RPBE gives O diffusion along the (10-12)[1-210] symmetric tilt grain boundary in hcp Ti (remark: the same calculation in r2SCAN missed its lab check; not relaxed in its magnetic state) an excess energy of O on an interstitial site over the most favorable O configuration there of 0.00 eV.